The reaction Hf-O + H2O → Hf-OH + H-O of one molecule with one Hf-O bond in a-HfAl₂O₅ (at one 3.89 Å bond picked for a low transition state and for a low product, with the attacked Hf bonded to 6 O, and the leaving O to 1 Al and 2 Hf at angles of 64°, 67° and 134° to the bond, in the product) was studied in r²SCAN+rVV10 (remark: a learned potential made the glass; other bonds change too; the molecule falls apart with next to no barrier; the attacked bond doesn't fully break), where its atoms-in-molecules (AIM) charge on the Hf undergoing attack equals 2.64 e, its AIM charge on the departing oxygen atom equals -1.45 e, its Bader charge q of the O from the incoming molecule equals -1.34 e and its net Bader charge on the transferring H equals 0.66 e.

The reaction Hf-O + HCl → Hf-Cl + H-O of one molecule with one Hf-O bond in a-HfO₂ (at one 2.21 Å bond picked for a low transition state, with the attacked Hf bonded to 7 O, and the leaving O to 3 Hf at angles of 93° and 122° to the bond, before the molecule comes) was studied in r²SCAN+rVV10 (remark: a learned potential made the glass), where its atoms-in-molecules (AIM) charge on the Hf undergoing attack equals 2.66 e and its AIM charge on the departing oxygen atom equals -1.29 e.

The reaction Hf-O + H2O → Hf-OH + H-O of one molecule with one Hf-O bond in amorphous HfSiO4 (at one 1.98 Å bond picked as typical, with the attacked Hf bonded to 6 O, and the leaving O to 1 Si and 1 Hf at an angle of 134° to the bond, in the product) was studied in r²SCAN+rVV10 (remark: a learned potential made the glass; other bonds change too; the attacked bond doesn't fully break), where its atoms-in-molecules (AIM) charge on the Hf undergoing attack equals 2.73 e, its AIM charge on the departing oxygen atom equals -1.47 e, its Bader charge q of the O from the incoming molecule equals -1.31 e and its net Bader charge on the transferring H equals 0.66 e.

Within r²SCAN+rVV10, the reaction Hf-N + NH3 → Hf-NH2 + H-N of one molecule with one Hf-N bond in a-Hf₂Si₂O₅N₂ (at one 2.33 Å bond picked as typical, with the attacked Hf bonded to 6 O and 1 N, and the leaving N to 1 Si and 3 Hf at angles of 90°, 101° and 114° to the bond, with the molecule beside it, before it reacts) (remark: a learned potential made the glass; other bonds change too) is found to have an atoms-in-molecules (AIM) charge on the Hf undergoing attack of 2.67 e, an AIM charge on the departing nitrogen atom of -1.94 e, a Bader charge q of the N from the incoming molecule of -1.24 e and a net Bader charge on the transferring H of 0.41 e.